Computed values

Within hybrid DFT (HSE06), Sc4Ba3O9 (R-3) is found to have a net spin moment of 0.0 μB/atom.
Within r2SCAN-L, Pt4PbTe3 (Pm) is found to have a net spin moment of 0.0 μB/atom.